Calculated properties

Within r²SCAN, a Zn atom (bonded to 4 O; 3.97 Å from the defect) at interstitial H (charge -1; as a hydroxyl; nearest metals Ga at 2.3 Å, Zn at 2.4 Å, Zn at 2.7 Å, Ga at 2.8 Å and In at 2.9 Å) in amorphous InGaZnO4 with a low mass density of 5.53 g cm⁻³ (remark: not checked against measurements; a learned potential made the glass; metals trap two of the electrons, and in HSE06 such forms are almost never as stable as charge +1; without the cell's charged background, about 0.2 eV higher per unit of positive charge; with the core hole its sign may differ) is found to have an initial-state Zn 1s binding-energy shift (relative to its element's mean in the defect-free film) of -0.41 eV and an initial-state Zn 1s binding-energy shift (relative to the same atom without the defect) of -0.59 eV.
Within HSE06 on r²SCAN geometries, an O atom (bonded to 1 In and 2 Ga; 3.66 Å from the defect) at interstitial H (charge +1; as a hydroxyl; nearest metals Ga at 2.4 Å, In at 2.6 Å, In at 2.9 Å, Zn at 3.0 Å and Ga at 3.1 Å) in amorphous In-Ga-Zn oxide (In:Ga:Zn = 2:3:1) (remark: such values missed their lab check; a learned potential made the glass; includes a lasting rearrangement of the glass) is found to have a quadrupole coupling C_Q of ¹⁷O of 5.55 MHz.
Within r²SCAN with semicore states, a Ga atom (bonded to 5 O at 1.83 to 2.17 Å) in amorphous oxide with a metal composition of In:Ga:Zn = 3:1:2 (non-defective cell, melt-quench realization 4) (remark: such values missed their lab check; a learned potential made the glass) is found to have a quadrupole coupling C_Q of ⁷¹Ga of -23.4 MHz.
Cadmium incorporated on the silicon sublattice (Cd_Si) in 4H-SiC (P6_3mc) (4H, hex. Si site, net charge -2, 1E+20 defects/cc, excl. free-carrier scattering) was studied in PBEsol (partly with r²SCAN force constants) + T-matrix and Boltzmann transport (remark: the same calculation in r2SCAN missed its lab check on dopants that give free carriers; from a small supercell, whose images affect the defect strongly), where its mean phonon-defect scattering rate from the mass change alone (2 THz) equals 0.97 ns⁻¹, its mean phonon-defect scattering rate from the mass change alone (3 THz) equals 7.7 ns⁻¹, its mean phonon-defect scattering rate from the mass change alone (4 THz) equals 56 ns⁻¹, its mean phonon-defect scattering rate from the mass change alone (6 THz) equals 270 ns⁻¹, its mean phonon-defect scattering rate from the mass change alone (8 THz) equals 72 ns⁻¹ and its mean phonon-defect scattering rate from the mass change alone (12 THz) equals 61 ns⁻¹.
Within r²SCAN+rVV10, rock salt Ga0.75Sc0.25N with O on 12.5% of the anion sites and compensating vacancies on 4.17% of the cation sites (stress-free, one quasi-random Ga34Sc12N42O6 cell) (remark: not checked against measurements) is found to have a lattice constant a of 4.288 Å.
CH2CCCCH/CoSi2(110) with mixed Co/Si termination was studied in optB88-vdW//rev-vdW-DF2 (remark: the same calculation in rev-vdW-DF2 missed its lab check), where its formation energy (against CH4(g) and H2(g)) equals 6.37 eV.
Within BEEF-vdW on rescaled rev-vdW-DF2 geometries, Al in place of one Cu atom 3.5 Å below the Al-terminated θ-CuAl2(001) surface (remark: the same calculation in rev-vdW-DF2 missed its lab check on pure metals) is found to have a substitution energy (Al taken from solid Al, Cu returned to solid Cu) of 0.81 eV.
Within r²SCAN on HSE06 geometries, copper incorporated on the hafnium sublattice (Cu_Hf) in HfZrO4 (Pc) (polar orthorhombic phase, Hf and Zr in alternate (001) planes, charge -1, spin 1, about C1 symmetry, nucleus: Cu with 5 O at 1.93 to 2.09 Å, part of the defect and with the most spin) (remark: not checked against measurements) is found to have a quadrupole coupling eQVzz/h of ⁶³Cu of -15.6 MHz.
Within GGA-PBEsol, the band of the Si-H stretch of SiH bonded to three Si (one mode per cell) at the reacting site after the step SiH4(g) → SiH3* + H* (at two neighbouring top atoms (bare Si and bare Si)) on H/Si(111) (H-capped everywhere but the reacting site) (cell covering 1.2 square nanometres) (remark: not checked against measurements; the product may have lower forms; rough, from few k-points) is found to have an infrared intensity (per cell, summed over both in-plane directions) of 0.6 km/mol.
the gas-phase reaction GeCl3(OSiH3) → GeCl2(OSiH3) + Cl was studied in PBE0-D3(BJ), where its Ge-Cl distance to the leaving ligand in the reactant equals 2.120 Å, its total Wiberg-Mayer bond order to the leaving ligand equals 0.88, its relaxed force constant of the bond that breaks equals 266 N/m, its Bader charge on the leaving ligand in the reactant equals -0.52 e and its electronic dissociation energy to unrelaxed fragments equals 385 kJ/mol.
the gas-phase dissociation ZnMeEt → ZnEt + CH3 was studied in r²SCAN-D4//ωB97X-D3(BJ) (remark: not checked against measurements), where its bond dissociation energy at 0 K equals 2.86 eV.
the gas-phase reaction HfCl3(OtBu) → HfCl3(OH) + Me2C=CH2 was studied in ωB97M-V//PBE0-D3(BJ) in PySCF (remark: not checked against measurements), where its reaction enthalpy at 298 K equals 81.2 kJ/mol.
Within unimolecular rate theory on r²SCAN-D4//PBE0-D3(BJ), gaseous AlH(CH3)Br (10 Pa in a N2 background of 100 Pa) (remark: the same calculation in ωB97M-V missed its lab check on main-group rates) is found to have a log10 of the total one-step unimolecular decomposition rate in s⁻¹ (100 °C) of -24.6, a log10 of the total one-step unimolecular decomposition rate in s⁻¹ (200 °C) of -16.1, a log10 of the total one-step unimolecular decomposition rate in s⁻¹ (300 °C) of -10.8, a log10 of the total one-step unimolecular decomposition rate in s⁻¹ (400 °C) of -7.2 and a temperature at which the total one-step unimolecular decomposition rate reaches 0.01 s⁻¹ of 625 °C.
Within PBEsol ΔSCF on r²SCAN+rVV10 geometries, an S atom (in C2H5S; bonded to C, and to 3 Y of the surface) of the adsorbed product of the step OH* + EtSH → SEt* + H2O on hydroxylated bixbyite Y2O3(111), with 3.1 bridging OH per nm² (coverage 0.52 per nm²) (remark: its lab check passed, but had no case like this; the product may have lower forms) is found to have a core-level S 2p3/2 binding energy (from the vacuum level of the adsorbate-free surface, calibrated to one measured line) of 165.81 eV.
Within PBE0-D3(BJ) on r²SCAN+rVV10 geometries, the reaction Si-O + H2O → Si-OH + H-O of one molecule with one Si-O bond in borosilicate glass (Si30B8O72 model, Si:B = 15:4) (at one 1.63 Å bond picked for a low transition state and for a low product, with the attacked Si bonded to 4 O, and the leaving O to 1 B and 1 Si at an angle of 137° to the bond) (remark: not checked against measurements; the glass is a bond-switching model) is found to have an energy of the molecule beside the bond before it reacts (relative to the free gas and the empty glass) of -0.09 eV.
Within transition-state theory on optB88-vdW//r²SCAN+rVV10 (no better than guessing on published processes), the initial uptake of bis(tert-butylimido)bis(dimethylamido)molybdenum after the inhibitor pyridine (100 Pa; a full layer wherever it stays) on clean Mo(110) vs. amorphous SiO2 with 4.1 OH/nm² (at 10 Pa precursor) (remark: r2SCAN+rVV10 missed its lab check on sticking probabilities; first steps on ideal surfaces, not a film's selectivity; one patch of a glass that a learned potential made; the slab has a lower form; this approach missed its lab check on selectivity; uptake on Mo(110) may be too low; uptake on SiO2 may be too high) is found to have a log10 of the uptake rate on Mo(110) over that on SiO2 (150 °C) of -52.6, a log10 of the uptake rate on Mo(110) over that on SiO2 (250 °C) of -44.7 and a log10 of the uptake rate on Mo(110) over that on SiO2 (350 °C) of -39.3.